Compound & Space group & Functional & Result \\
\hline
Ga$_{4}$SnSb$_{2}$Te & #121 & r2SCAN+rVV10 & slope of E$_{g}$ versus pressure 134 meV/GPa; calculated dE_g/d ln V -6.85 eV; calculated dE_g^dir/d ln V -6.85 eV; modulus of hydrostatic compression 51.1 GPa \\
K2Pt3S6U & No. 69 & r2SCAN & ⟨V$_{Bader}$⟩(K) 22.3 Å^3; ⟨V$_{Bader}$⟩(Pt) 21.5 Å^3; ⟨V$_{Bader}$⟩(U) 18.7 Å^3; ⟨V$_{Bader}$⟩(S) 27.4 Å^3 \\
La$_{2}$Cu$_{4}$Ge$_{3}$Si & #115 & r2SCAN & product of resistivity and electron mean free path along the least favourable axis 23.6 ×10⁻¹⁶ Ω m² \\
Ti$_{6}$CoNi & #139 & r2SCAN & main component V$_{zz}$ of the EFG tensor at Co -3.02 ×10²¹ V/m²; quadrupole asymmetry parameter for cobalt 0.00; magnitude of e²qQ/h at the Co site 30.6 MHz; highest pure quadrupole resonance frequency of cobalt 6.57 MHz; main component V$_{zz}$ of the EFG tensor at Ni 0.45 ×10²¹ V/m²; quadrupole asymmetry parameter for nickel 0.00 \\
fluorite-type CuAl$_{2}$ & - & r2SCAN & DOS(E$_{F}$) 0.27 per eV per atom \\
Cs$_{3}$IrH$_{6}$ & #225 & r2SCAN & B$_{0}$ 24 GPa \\
Rb3LiNp3S8 & R-3m & r2SCAN+rVV10 & volume per atom 28 Å³/atom \\
Ca$_{2}$YAl & #99 & r2SCAN & unscreened Drude plasma frequency ħω_p 2.67 eV; minimum principal-axis bare plasma energy ħω_p,min 2.48 eV; first (lowest) plasmon energy 11.07 eV; negative of the ratio of the real to the imaginary part of the permittivity at 633 nm 0.76; α$_{s}$ (opaque sample) 38 %; luminous transmittance of a 10 nm thick film 43 % \\
BaIr$_{4}$In$_{6}$ & #121 & r2SCAN & main component V$_{zz}$ of the EFG tensor at Ba 14.3 ×10²¹ V/m²; quadrupole asymmetry parameter for barium 0.00; magnitude of e²qQ/h at the Ba site 81.7 MHz; highest pure quadrupole resonance frequency of barium 40.9 MHz \\
CrSiSe$_{3}$ & #148 & r2SCAN+rVV10 shifted to the HSE06 gap & calculated blueshift of the absorption onset from the bandgap 0.31 eV; photon energy at which the direct absorption coefficient reaches 10 μm⁻¹ 2.51 eV; absorption coefficient at 589 nm from direct transitions 0.00 per μm; ideal solar conversion efficiency of a 0.5 micron thick PV cell without phonon-assisted absorption 12.6 % \\
Tb(OH)$_{2}$Br & #11 & r2SCAN+rVV10 & effective mass of electrons at an angle of 6° to [101] 0.63 m_0; conduction-band effective mass along b 1.0 m_0; effective mass of electrons at an angle of 13° to [10−1] 2.1 m_0 \\
Ca$_{2}$Cu$_{2}$In & #65 & r2SCAN & ε$_{2}$^inter(0.5 eV) 54; ε$_{2}$^inter(0.75 eV) 26; ε$_{2}$^inter(1 eV) 20; ε$_{2}$^inter(1.25 eV) 13; ε$_{2}$^inter(1.5 eV) 15; ε$_{2}$^inter(2 eV) 8.1 \\
Y2TiPt4Ge3 & P-4m2 & r2SCAN & saturation magnetisation μ_0M_s 0.049 T; spin polarisation at the Fermi level -24 % \\
Rb2Ce2ScS6 & C2/m & r2SCAN+rVV10 & plasma energy 0.15 eV; rms band velocity at the Fermi level 0.14 ×10⁵ m/s; ρ·λ 314 ×10⁻¹⁶ Ω m²; minimum unscreened plasma frequency 0.02 eV; max. plasma freq. 0.20 eV; resistivity–mean free path product along the best axis 195 ×10⁻¹⁶ Ω m² \\
CuTiTeO$_{6}$ & #15 & r2SCAN+U & volume per atom 11 Å³/atom \\
NpS$_{2}$ & #225 & r2SCAN & E$_{f}$ -1.9 eV atom⁻¹ \\
ScZrIrPd & #216 & r2SCAN & number of 4d electrons per palladium atom in filled states 9.3; palladium 4d band centre (filled states only, Fermi level at zero) -3.88 eV \\
CsRb2NpF8 & I-4m2 & HSE06 & calculated band gap 3.4 eV \\
Ba$_{12}$Pt$_{5}$Ag & #12 & r2SCAN+rVV10 & elastic constant C$_{46}$ -1.9 GPa \\
NiAgIn4 & P4/mmm & r2SCAN & CIELAB lightness L* 87; a* -5; b* -5; chroma in the CIE L*a*b* colour space 7 \\
Mg$_{4}$PtBi & #15 & r2SCAN & DOS(E$_{F}$) 0.33 per eV per atom \\
CaAgGa & #12 & r2SCAN & elastic constant C$_{44}$ 21.5 GPa; elastic constant C$_{55}$ 26.6 GPa; elastic constant C$_{66}$ 31.3 GPa; elastic constant C$_{15}$ -0.3 GPa; elastic constant C$_{25}$ 10.9 GPa; elastic constant C$_{35}$ 2.7 GPa \\
Pd5SnSe & P4/mmm & r2SCAN & ε$_{2}$^inter(0.5 eV) 38; ε$_{2}$^inter(0.75 eV) 26; ε$_{2}$^inter(1 eV) 34; ε$_{2}$^inter(1.25 eV) 27; ε$_{2}$^inter(1.5 eV) 30; ε$_{2}$^inter(2 eV) 18 \\
Li4Au2InAl & P-4m2 & r2SCAN & ε$_{2}$^inter(0.5 eV) 35; ε$_{2}$^inter(0.75 eV) 39; ε$_{2}$^inter(1 eV) 25; ε$_{2}$^inter(1.25 eV) 11; ε$_{2}$^inter(1.5 eV) 6.1; ε$_{2}$^inter(2 eV) 2.5 \\